DD-r²SCAN predicts that the vacancy–F complex (V<sub>Ga</sub>–F<sub>O</sub>) in monoclinic Ga<sub>2</sub>O<sub>3</sub> (4 O around the Ga site (mean 1.84 Å) and 3 Ga around the O site (mean 1.91 Å), M = 2 μ_B for charge 0, 1 μ_B for charge -1) (remark: the carrier changes its orbital on the way; from an extrapolated curve; such barriers missed their lab check, and real ones can be far lower) has an E<sub>b</sub>,n (classical, CC diagram, q = 0 before capture) of 0.54 eV.

DD-r²SCAN gives interstitial H in BN [F-43m] (net spin 1 μB at charge 0 and 0 μB at charge -1, in a metastable form at charge -1) (remark: such barriers missed their lab check, and real ones can be far lower) an E<sub>b</sub>,n (classical, CC diagram, q = 0 before capture) of 0.00 eV and a ΔE<sub>b</sub> for e⁻ capture (Marcus), initial charge state 0 of 0.00 eV.

r2SCAN meta-GGA gives the N interstitial in HfZrO<sub>4</sub> [#7] (spin state with total moment 0 μB for defect charge +5 and 1 μB for defect charge +4, metastable form of the defect at charge +5) (remark: one charge is never the lowest (negative U); an unsure charge correction; one charge would lose its carrier to a band; a lower structure may be missing; the host also self-traps holes; such barriers missed their lab check, and real ones can be far lower) a classical hole trapping barrier from configuration-coordinate potential energy curves, defect charge +4 before capture of 0.63 eV.

HISS gives an oxygen divacancy (V<sub>O</sub>–V<sub>O</sub>) in alpha-quartz SiO<sub>2</sub> [#154] (spin state with total moment 1 μB for defect charge +1 and 0 μB for defect charge 0, metastable form of the defect at charge 0) (remark: one charge is never the lowest (negative U); such barriers missed their lab check, and real ones can be far lower) an E<sub>b</sub>,n (classical, CC diagram, q = +1 before capture) of 0.54 eV and a ΔE<sub>b</sub> for e⁻ capture (Marcus), initial charge state +1 of 0.44 eV.

HSE06 hybrid DFT predicts that a vacancy on the Ge sublattice in quartz-type GeO<sub>2</sub> (spin state with total moment 0 μB for defect charge 0 and 1 μB for defect charge -1, metastable form of the defect at charge -1) (remark: one charge is never the lowest (negative U); from an extrapolated curve; such barriers missed their lab check, and real ones can be far lower) has an E<sub>b</sub>,n (classical, CC diagram, q = 0 before capture) of 0.26 eV, a ΔE<sub>b</sub> for e⁻ capture (Marcus), initial charge state 0 of 0.24 eV and a Marcus-theory energy barrier to hole capture, initial charge -1 of 1.52 eV.

r2SCAN meta-GGA gives a N substitutional on O in rhombohedral LaAlO<sub>3</sub> (spin state with total moment 0 μB for defect charge +3 and 1 μB for defect charge +2, metastable form of the defect at charge +2) (remark: it has rearranged away from the named sites; one charge is never the lowest (negative U); one vibration describes it poorly; such barriers missed their lab check, and real ones can be far lower) a classical hole trapping barrier from configuration-coordinate potential energy curves, defect charge +2 before capture of 0.44 eV.

HSE06 hybrid DFT predicts that the Fe interstitial in monoclinic HfO<sub>2</sub> (spin state with total moment 3 μB for defect charge +1 and 2 μB for defect charge 0) (remark: a lower electronic state was found; the carrier changes its orbital on the way; a real capture probably passes through an excited state; one vibration describes it poorly; from an extrapolated curve; such barriers missed their lab check, and real ones can be far lower) has an E<sub>b</sub>,n (classical, CC diagram, q = +1 before capture) of 0.04 eV.

HISS predicts that La on Al's site next to a vacancy of O in alpha-Al2O3 [R-3c] (net spin 0 μB at charge 0 and 1 μB at charge -1) (remark: such barriers missed their lab check, and real ones can be far lower) has an E<sub>b</sub>,n (classical, CC diagram, q = 0 before capture) of 0.02 eV and a ΔE<sub>b</sub> for e⁻ capture (Marcus), initial charge state 0 of 0.03 eV.

HISS predicts that the vacancy–Mg complex (V<sub>In</sub>–Mg<sub>In</sub>) in cubic In<sub>2</sub>O<sub>3</sub> (6-fold O-coordinated In site (mean distance 2.18 Å) and 6-fold O-coordinated In site (mean distance 2.19 Å), total magnetic moment 3 μB for q = +1 and 2 μB for q = 0) (remark: the same atoms are lower as another defect; from an extrapolated curve; such barriers missed their lab check, and real ones can be far lower) has an E<sub>b</sub>,n (classical, CC diagram, q = +1 before capture) of 0.22 eV.

r2SCAN meta-GGA predicts that a Hf substitutional on Y in cubic Y<sub>2</sub>O<sub>3</sub> [#206] (Y site, CN = 6 (O), d<sub>avg</sub> = 2.28 Å, M = 0 μB (q = +1), 1 μB (q = 0), metastable at q = +1) (remark: the host also self-traps holes; such barriers missed their lab check, and real ones can be far lower) has a classical hole trapping barrier from configuration-coordinate potential energy curves, defect charge 0 before capture of 2.11 eV.

DD-r²SCAN gives Se on O's site in monoclinic ZrO2 [P21/c] (on the O site with 3 Zr neighbours at a mean 2.09 Å, net spin 1 μB at charge +1 and 0 μB at charge 0) (remark: it has rearranged away from the named sites; one charge is never the lowest (negative U); the host also self-traps holes; from an extrapolated curve; such barriers missed their lab check, and real ones can be far lower) a classical hole trapping barrier from configuration-coordinate potential energy curves, defect charge 0 before capture of 0.72 eV.

DD-r²SCAN gives Ge on Si's site next to interstitial Cl in diamond cubic Si [Fd-3m] (net spin 0 μB at charge +1 and 1 μB at charge 0) (remark: the pair isn't bound at some charges; from an extrapolated curve; such barriers missed their lab check, and real ones can be far lower) an E<sub>b</sub>,n (classical, CC diagram, q = +1 before capture) of 0.02 eV.